PET-MAD-S 1.6 (machine-learned potential) run on MoReO6 [P2_1/m] finished: Hill shear modulus = 86.29 GPa, Hill Young's modulus EH = 222.7 GPa
LDA run on CuAu-ordered Al0.5Ga0.5N finished: Hill shear modulus = 116.6 GPa, Hill Young's modulus EH = 294.5 GPa, C11 = 403.2 GPa, C12 = 56.51 GPa, C13 = 162.8 GPa
PET-OMAD-S (machine-learned potential) run on InCaGe [P-62m] finished: Hill shear modulus = 18.26 GPa, Hill Young's modulus EH = 48.69 GPa, C11 = 71.03 GPa, C12 = 37.81 GPa, C13 = 36.79 GPa, C33 = 72.12 GPa
GFN1-xTB (tight binding) run on PtCo3Si4 [R3] finished: Hill shear modulus = 49.89 GPa, Hill Young's modulus EH = 134.4 GPa, C11 = 222.0 GPa, C12 = 124.1 GPa, C13 = 110.6 GPa, C33 = 186.7 GPa
PET-OMat-S (machine-learned potential) run on Ti3Ru2Al3 [Pmm2] finished: Hill shear modulus = 52.83 GPa, Hill Young's modulus EH = 141.2 GPa, Poisson's ratio (Voigt–Reuss–Hill average) = 0.336, isotropic aggregate VP = 6.034 km/s, transverse wave speed cT in a polycrystalline solid = 3.000 km/s, Debye temperature ΘD from the average sound velocity = 405.6 K
PET-MAD-S 1.6 (machine-learned potential) run on ordered AlP0.5As0.5 [P3m1] finished: Hill shear modulus = 43.95 GPa, Hill Young's modulus EH = 110.2 GPa, C11 = 139.5 GPa, C12 = 50.34 GPa, C13 = 32.28 GPa, C33 = 160.8 GPa
GFN1-xTB (tight binding) run on Al3GaIn2P6 [Cm] finished: Hill shear modulus = 32.53 GPa, Hill Young's modulus EH = 84.47 GPa
PBEsol run on NaAgCl2 [P4/mmm] finished: Hill shear modulus = 13.10 GPa, Hill Young's modulus EH = 35.57 GPa, C11 = 57.40 GPa, C12 = 39.67 GPa, C13 = 27.21 GPa
PET-MAD-S 1.6 (machine-learned potential) run on In3PAsSb [Imm2] finished: Hill shear modulus = 25.21 GPa, Hill Young's modulus EH = 65.41 GPa, Poisson's ratio (Voigt–Reuss–Hill average) = 0.297, Vickers hardness (empirical model) = 3.806 GPa, isotropic aggregate VP = 4.037 km/s, transverse wave speed cT in a polycrystalline solid = 2.168 km/s
PET-OMAD-S+D3(BJ) (machine-learned potential) run on ordered In0.25Ga0.75Te0.25Se0.75 [P3m1] finished: Hill shear modulus = 19.83 GPa, Hill Young's modulus EH = 50.28 GPa, C11 = 79.66 GPa, C12 = 26.38 GPa, C13 = 15.37 GPa, C33 = 58.18 GPa
Stillinger-Weber (force field) run on ordered Cd0.5Zn0.5Se [Pmc2_1], same cell size and shape as CdZnS2 finished: Hill shear modulus = 38.91 GPa, Hill Young's modulus EH = 103.2 GPa, Poisson's ratio (Voigt–Reuss–Hill average) = 0.326, isotropic aggregate VP = 4.896 km/s, transverse wave speed cT in a polycrystalline solid = 2.488 km/s, Debye temperature ΘD from the average sound velocity = 295.5 K
SevenNet-l3i5 (machine-learned potential) run on ordered Hg0.8Cd0.2Se0.2Te0.8 [I-4] finished: Hill shear modulus = 11.95 GPa, Hill Young's modulus EH = 32.19 GPa, C11 = 47.65 GPa, C12 = 26.34 GPa, C13 = 30.76 GPa, C33 = 44.26 GPa
PBEsol run on rutile (TiO2) finished: Hill shear modulus = 110.2 GPa, Hill Young's modulus EH = 284.5 GPa, C11 = 275.2 GPa, C12 = 197.8 GPa, C13 = 160.9 GPa; vs experiment: shear modulus = 113.6 GPa (rutile, 298 K), Young's modulus = 283 GPa (rutile, ceramic), C11 = 269 GPa (rutile, 298 K), C12 = 177.96 GPa (rutile, single crystal, 298 K), C13 = 149.57 GPa (rutile, single crystal, 298 K)
PET-OMat-S (machine-learned potential) run on Sn2CoCu4Ag [R3m] finished: Hill shear modulus = 16.14 GPa, Hill Young's modulus EH = 46.18 GPa, C11 = 164.0 GPa, C12 = 99.70 GPa, C13 = 76.35 GPa, C33 = 167.7 GPa
rigid-ion Morse (force field) run on ordered Ca0.5Ba0.5ZrO3 [P4mm] (remark: doubtful) finished: Hill shear modulus = 97.54 GPa, Hill Young's modulus EH = 248.4 GPa, C11 = 398.0 GPa, C12 = 77.36 GPa, C13 = 72.56 GPa, C33 = 400.8 GPa
SevenNet-l3i5 (machine-learned potential) run on ordered InSb0.5As0.5 [P-4m2] finished: Hill shear modulus = 16.13 GPa, Hill Young's modulus EH = 42.82 GPa, C11 = 65.65 GPa, C12 = 25.15 GPa, C13 = 32.91 GPa, C33 = 58.48 GPa
SevenNet-l3i5 (machine-learned potential) run on TiSnMn2O6 [R3] finished: Hill shear modulus = 48.21 GPa, Hill Young's modulus EH = 131.0 GPa, C11 = 255.9 GPa, C12 = 141.7 GPa, C13 = 103.0 GPa, C33 = 206.5 GPa
optB88-vdW run on β-InSe [P6_3/mmc] finished: Hill shear modulus = 12.94 GPa, Hill Young's modulus EH = 33.25 GPa, C11 = 59.60 GPa, C12 = 19.71 GPa, C13 = 12.35 GPa
PET-OMAD-S (machine-learned potential) run on ScN [P6_3/mmc], initially NiAs-type finished: Hill shear modulus = 131.4 GPa, Hill Young's modulus EH = 320.9 GPa, E − E_rocksalt = 366.5 meV per atom, Poisson's ratio (Voigt–Reuss–Hill average) = 0.221, isotropic aggregate VP = 9.288 km/s, transverse wave speed cT in a polycrystalline solid = 5.558 km/s
PBEsol run on WTiAs2 [Imm2] finished: Hill shear modulus = 91.73 GPa, Hill Young's modulus EH = 234.1 GPa
EAM (force field) run on FePtNi3 [I4mm] finished: Hill shear modulus = 44.14 GPa, Hill Young's modulus EH = 121.5 GPa, C11 = 243.1 GPa, C12 = 117.9 GPa, C13 = 161.4 GPa, C33 = 158.3 GPa
MACE-MPA-0 (machine-learned potential) run on Al3NiIrRu [P4mm] finished: Hill shear modulus = 107.8 GPa, Hill Young's modulus EH = 273.6 GPa, C11 = 330.3 GPa, C12 = 137.2 GPa, C13 = 127.4 GPa, C33 = 334.2 GPa
PET-OMat-S (machine-learned potential) run on Cd2Mg3S4Te [R3m] finished: Hill shear modulus = 17.29 GPa, Hill Young's modulus EH = 46.34 GPa, C11 = 70.87 GPa, C12 = 38.12 GPa, C13 = 34.09 GPa, C33 = 79.40 GPa
PET-OMat-S (machine-learned potential) run on HgS [P63mc] finished: Hill shear modulus = 16.60 GPa, Hill Young's modulus EH = 44.64 GPa, C11 = 71.30 GPa, C12 = 40.32 GPa, C13 = 30.99 GPa, C33 = 82.54 GPa